First-principles data

With r²SCAN, we obtain for an excess electron self-trapped as a small polaron in tetragonal Li2CN2 (I4/mmm) (remark: no self-trapped carrier was found) a trapping energy E_trap of 0.00 eV.

With r²SCAN, we obtain for a self-trapped electron in Cd4Al6MoO16 (I-43m) (remark: no self-trapped carrier was found) a trapping energy E_trap of 0.00 eV.